Task: estimate the transition-state theory on RPBE//r2SCAN+rVV10 result for the reaction H* + H* → H2(g) (recombinative desorption) at the two atoms of one dimer (Si-H and Si-H) on Si(001)-2×1 surface with a single subsurface Sn atom beneath the reactive site, otherwise clean (periodic surface cell, 2.36 nm²) (remark: r2SCAN+rVV10 missed its lab check on barriers).
Answer: lg(k/s⁻¹) at 400 °C -3.5, lg(k/s⁻¹) at 600 °C 0.4, lg(k/s⁻¹) at 800 °C 2.9 and lg(k/s⁻¹) at 1000 °C 4.6

Q: What does HSE06 on r2SCAN geometries give for an In atom (bonded to 6 O at 2.07 to 2.28 Å) (the higher in coupling of 2 such) in glassy In2O3 (quenched structure 2, no defects) (remark: such values missed their lab check, which had only other elements; a learned potential made the glass)?
A: The ¹¹⁵In NQCC (C_Q) is 185 MHz.

Task: estimate the r2SCAN+rVV10//rev-vdW-DF2 result for the Co(0001) surface step *Co(acac)2 → *Co(CH3C(O)CHC(CH2)O)(acac) + *H (acac: acetylacetonate) (remark: the same calculation in rev-vdW-DF2 missed its lab check; its magnetic state may differ from rev-vdW-DF2's; may be bound too weakly, as this method favours another spin; it probably has a faster way to split).
Answer: activation energy (Ea) relative to the adsorbed reactant state 0.38 eV and transition-state level on the energy profile, with the gas-phase reactant as zero -2.25 eV

Q: What does r2SCAN with semicore states give for an In atom (bonded to 5 O at 2.07 to 2.18 Å) in amorphous indium gallium oxide with an atomic In:Ga ratio of 1:2 (quenched structure 1, no defects) (remark: such values missed their lab check, which had only other elements; a learned potential made the glass)?
A: The ¹¹⁵In NQCC (C_Q) is -266 MHz.